DFT results

clean hexagonal La2O3(0001) surface after substitution of 5.8 O nm⁻² by 2 F each, lateral cell area of 1.20 nm² by r2SCAN+rVV10 (remark: a rebuilt layer, which a real surface needn't reach; the slab may be too thin) => Q_Bader (mean) of added F bound to 3 La -0.83 e, average F–La bond length of added F bonded to 3 La 2.535 Å
ZrN(100), bare before modification, with each of 2.4 N per nm² replaced by 3 F, lateral cell area of 0.84 nm² by r2SCAN+rVV10 => Q_Bader (mean) of added F bound to 2 Zr -0.76 e, average F–Zr bond length of added F bonded to 2 Zr 2.150 Å
4H-SiC(000-1):H (1 ML H on the top C layer) after substitution of 9.2 H nm⁻² by Cl, lateral cell area of 0.98 nm² by r2SCAN+rVV10 (remark: a rebuilt layer, which a real surface needn't reach; on the hexagonally stacked one of this polytype's two terraces) => Q_Bader (mean) of added Cl bound to 1 Si -0.77 e, average Cl–Si bond length of added Cl bonded to 1 Si 2.036 Å
H-covered GaAs(110) at a coverage of 11.8 H atoms/nm², starting from the clean surface, lateral cell area of 1.35 nm² by r2SCAN+rVV10 (remark: a rebuilt layer, which a real surface needn't reach) => Q_Bader (mean) of added H bound to 1 Ga -0.36 e, average H–Ga bond length of added H bonded to 1 Ga 1.551 Å
Cl-adsorbed Pd(100) (θ = 6.6 Cl/nm², initially adsorbate-free surface), lateral cell area of 1.21 nm² by r2SCAN+rVV10 (remark: its electronic state is in doubt; r2SCAN+rVV10's magnetism here may be an artefact) => Q_Bader (mean) of added Cl bound to 4 Pd -0.42 e, average Cl–Pd bond length of added Cl bonded to 4 Pd 2.555 Å
initially bare diamond(100), with symmetric dimers (2×1), after adsorbing 1.0 HF per nm², 1.01 nm² cell by r2SCAN+rVV10 (remark: r2SCAN+rVV10's magnetism here may be an artefact) => Q_Bader (mean) of added F bound to 1 C -0.68 e, average F–C bond length of added F bonded to 1 C 1.374 Å
F-adsorbed Rh(100) (θ = 27.9 F/nm², initially adsorbate-free surface), lateral cell area of 1.15 nm² by r2SCAN+rVV10 (remark: a rebuilt layer, which a real surface needn't reach; its electronic state is in doubt; r2SCAN+rVV10's magnetism here may be an artefact) => Q_Bader (mean) of added F bound to 2 Rh -0.57 e, average F–Rh bond length of added F bonded to 2 Rh 2.025 Å
restructured form of adsorbate-free C54-TiSi2(001) after adsorbing 3.8 S per nm², lateral cell area of 1.57 nm² by r2SCAN+rVV10 (remark: a rebuilt layer, which a real surface needn't reach) => mean q_Bader(S) for added S bonded to 2 Si and 2 Ti -1.35 e, mean S-Ti bond length for added S bonded to 2 Si and 2 Ti 2.759 Å, mean S–Si distance for added S bonded to 2 Si and 2 Ti 2.242 Å